[r²SCAN] ordered Mg0.5Zn2.5Pd2 (P4/mmm): plasma energy = 5.94 eV, Fermi velocity v_F (rms) = 8.03 ×10⁵ m/s, λ × ρ_0 = 11.6 ×10⁻¹⁶ Ω m², ħω_p,min = 5.02 eV, maximum plasma energy ħω_p = 6.35 eV, resistivity scaling figure of merit ρλ for the best axis = 9.95 ×10⁻¹⁶ Ω m²
[r²SCAN] Pt9Ga3B4 (P-62c): plasma energy = 3.76 eV, Fermi velocity v_F (rms) = 5.14 ×10⁵ m/s, λ × ρ_0 = 19.7 ×10⁻¹⁶ Ω m², ħω_p,min = 2.48 eV, maximum plasma energy ħω_p = 5.48 eV, resistivity scaling figure of merit ρλ for the best axis = 9.95 ×10⁻¹⁶ Ω m²
[r²SCAN] TiTaZn2 (P4/mmm): plasma energy = 5.17 eV, Fermi velocity v_F (rms) = 6.07 ×10⁵ m/s, λ × ρ_0 = 11.6 ×10⁻¹⁶ Ω m², ħω_p,min = 3.69 eV, maximum plasma energy ħω_p = 5.76 eV, resistivity scaling figure of merit ρλ for the best axis = 9.37 ×10⁻¹⁶ Ω m²
[r²SCAN] HfGaAl (Imma): plasma energy = 2.26 eV, Fermi velocity v_F (rms) = 4.05 ×10⁵ m/s, λ × ρ_0 = 43.5 ×10⁻¹⁶ Ω m², ħω_p,min = 2.18 eV, maximum plasma energy ħω_p = 2.42 eV, resistivity scaling figure of merit ρλ for the best axis = 40.8 ×10⁻¹⁶ Ω m²
[r²SCAN] TiNi2Si3 (I4/mmm): plasma energy = 3.23 eV, Fermi velocity v_F (rms) = 3.67 ×10⁵ m/s, λ × ρ_0 = 18.6 ×10⁻¹⁶ Ω m², ħω_p,min = 1.98 eV, maximum plasma energy ħω_p = 3.70 eV, resistivity scaling figure of merit ρλ for the best axis = 14.2 ×10⁻¹⁶ Ω m²
[r²SCAN] HfZr2Au6 (C2/m): plasma energy = 3.23 eV, Fermi velocity v_F (rms) = 4.05 ×10⁵ m/s, λ × ρ_0 = 20.4 ×10⁻¹⁶ Ω m², ħω_p,min = 2.83 eV, maximum plasma energy ħω_p = 3.67 eV, resistivity scaling figure of merit ρλ for the best axis = 15.3 ×10⁻¹⁶ Ω m²
[r²SCAN] TaNb5W6 (Immm): plasma energy = 7.66 eV, Fermi velocity v_F (rms) = 7.82 ×10⁵ m/s, λ × ρ_0 = 7.21 ×10⁻¹⁶ Ω m², ħω_p,min = 7.28 eV, maximum plasma energy ħω_p = 8.07 eV, resistivity scaling figure of merit ρλ for the best axis = 6.56 ×10⁻¹⁶ Ω m²
[r²SCAN] Zr4AlGe7 (I-4m2): plasma energy = 2.69 eV, Fermi velocity v_F (rms) = 5.44 ×10⁵ m/s, λ × ρ_0 = 38.7 ×10⁻¹⁶ Ω m², ħω_p,min = 1.82 eV, maximum plasma energy ħω_p = 3.03 eV, resistivity scaling figure of merit ρλ for the best axis = 30.7 ×10⁻¹⁶ Ω m²
[r²SCAN] HfNb3Mn8 (Cm): plasma energy = 1.62 eV, Fermi velocity v_F (rms) = 1.39 ×10⁵ m/s, λ × ρ_0 = 28.3 ×10⁻¹⁶ Ω m², ħω_p,min = 1.12 eV, maximum plasma energy ħω_p = 1.88 eV, resistivity scaling figure of merit ρλ for the best axis = 21.3 ×10⁻¹⁶ Ω m²
[r2SCAN+rVV10] Nb2NiS5 (Cmcm): plasma energy = 0.80 eV, Fermi velocity v_F (rms) = 1.78 ×10⁵ m/s, λ × ρ_0 = 158 ×10⁻¹⁶ Ω m², ħω_p,min = 0.14 eV, maximum plasma energy ħω_p = 1.28 eV, resistivity scaling figure of merit ρλ for the best axis = 65.8 ×10⁻¹⁶ Ω m²
[r²SCAN] VCrIrSi (F-43m): plasma energy = 2.21 eV, Fermi velocity v_F (rms) = 2.93 ×10⁵ m/s, λ × ρ_0 = 32.6 ×10⁻¹⁶ Ω m²
[r²SCAN] Y2Mg3Ga2 (C2/m): plasma energy = 3.65 eV, Fermi velocity v_F (rms) = 4.30 ×10⁵ m/s, λ × ρ_0 = 17.3 ×10⁻¹⁶ Ω m², ħω_p,min = 2.84 eV, maximum plasma energy ħω_p = 4.13 eV, resistivity scaling figure of merit ρλ for the best axis = 13.5 ×10⁻¹⁶ Ω m²